BaSm2FeS5 [I4/mcm, #140], (101) surface plane by r2SCAN meta-GGA → surface energy γ 0.69 J/m^2
MgSnO3 [R3c], (10-14) surface by r2SCAN meta-GGA (remark: may be polar) → surface energy γ 1.98 J/m^2
TcOs [P-6m2, #187], (0001) surface plane by r2SCAN meta-GGA → surface energy γ 2.85 J/m^2
Zr3Cu2Zn [Fd-3m, #227], (210) surface plane by r2SCAN meta-GGA → surface energy γ 1.87 J/m^2
NdRh3Sb2 [C2/m, #12], (001) surface plane by r2SCAN meta-GGA → surface energy γ 1.37 J/m^2
Li4Pd3Ga [Im-3m], (110) surface by r2SCAN meta-GGA → surface energy γ 0.91 J/m^2
AgZn2BO4 [I-42m, #121], (114) surface plane by r2SCAN meta-GGA → surface energy γ 1.04 J/m^2
Nb3Ni3Ga2 [Cmcm, #63], (041) surface plane, spin-paired calculation by r2SCAN meta-GGA (remark: perhaps lowered by a distortion) → surface energy γ 2.19 J/m^2
Ba2Ti6O13 [C2/m], (201) surface by r2SCAN meta-GGA → surface energy γ 1.00 J/m^2
LaCo3Si2 [Imma], (101) surface, no spin by r2SCAN meta-GGA → surface energy γ 1.75 J/m^2
Pb2SnO4 (lead-tin yellow type I) [P4_2/mbc, #135], (110) surface plane by r2SCAN meta-GGA → surface energy γ 0.35 J/m^2
VSe2I2 [C2/m], (001) surface by r2SCAN meta-GGA → surface energy γ 0.02 J/m^2
Mn2Pd9Tl [P4/mmm, #123], (113) surface plane by r2SCAN meta-GGA → surface energy γ 1.34 J/m^2
CaCd4Te5 [P3m1, #156], (10-10) surface plane by r2SCAN+rVV10 → surface energy γ 0.34 J/m^2
Fe4CoAl2 [R-3m], (11-20) surface by r2SCAN meta-GGA → surface energy γ 2.22 J/m^2
kyawthuite (bismuth antimonate), (100) surface plane by r2SCAN meta-GGA → surface energy γ 0.74 J/m^2
BaAg3Cd2 [P6/mmm, #191], (11-20) surface plane by r2SCAN meta-GGA → surface energy γ 0.70 J/m^2
CsSrH3 [Pm-3m], (100) surface by r2SCAN+rVV10 → surface energy γ 0.37 J/m^2
Mg2TaN3 [C2/m, #12], (131) surface plane by r2SCAN meta-GGA → surface energy γ 1.27 J/m^2
Y3GaO [Cmcm, #63], (110) surface plane by r2SCAN+rVV10 → surface energy γ 1.30 J/m^2
LiAl5 [P6/mmm, #191], (10-12) surface plane by r2SCAN+rVV10 → surface energy γ 0.80 J/m^2
RbCdAuS2 [Pcca, #54], (100) surface plane by r2SCAN meta-GGA (remark: may be polar) → surface energy γ 0.78 J/m^2
Gd3CuO6 [Cmc2_1, #36], (221) surface plane by r2SCAN meta-GGA (remark: may be polar) → surface energy γ 1.02 J/m^2
Hf3ZrO [Cm, #8], (110) surface plane by r2SCAN+rVV10 → surface energy γ 2.36 J/m^2
Fe3NiAs4 [Pm, #6], (011) surface plane by r2SCAN+rVV10 → surface energy γ 1.22 J/m^2
Y6Cu2Ag [Immm, #71], (011) surface plane by r2SCAN+rVV10 → surface energy γ 1.26 J/m^2
Hg27S26Br [F-43m, #216], (110) surface plane by r2SCAN meta-GGA → surface energy γ 0.24 J/m^2
Ba4InI3 [P2/c, #13], (20-1) surface plane by r2SCAN+rVV10 → surface energy γ 0.39 J/m^2
Cd2Ga2Se5 [P21], (20-1) surface by r2SCAN+rVV10 → surface energy γ 0.51 J/m^2
Hf3Co8Cu [R3m], (01-18) surface by r2SCAN meta-GGA → surface energy γ 2.48 J/m^2
cubic double perovskite Sr2AlSbO6, (210) surface plane by r2SCAN meta-GGA → surface energy γ 1.47 J/m^2
CsCl-type ScCu, (100) surface plane by r2SCAN+rVV10 → surface energy γ 1.93 J/m^2